Calculated properties

We ran r2SCAN molecular dynamics on a recoiling Ge atom in SiGe in F-43m (bonded to 4 Si, 144-atom cell at 0 K, kicked along [0.32 -0.48 1], 26° from pointing at a bonded neighbour, on a line that passes 1.1 Å from the Si atom 2.2 Å ahead) (remark: not checked against measurements; from the kinematics of one head-on collision with a free atom) and found that its minimum Xe ion energy to give the threshold recoil (for any lasting damage) is 17.9 eV and its minimum electron energy to give the threshold recoil (for any lasting damage) is 392 keV.

When a primary knock-on silicon atom in Si in No. 227 (144-atom cell, T = 0 K, struck atom bound to 4 Si atoms, initial momentum tilted about 3° from [110] and 37° from the direction of a bonding partner, Si atom 3.8 Å forward along the recoil axis at a lateral offset of 0.2 Å) is calculated with r2SCAN molecular dynamics (remark: not checked against measurements; may be too low, as the damage wasn't relaxed; from the kinematics of one head-on collision with a free atom), the minimum Xe ion energy to give the threshold recoil (for any lasting damage) is 23.6 eV and the minimum electron energy to give the threshold recoil (for any lasting damage) is 153 keV.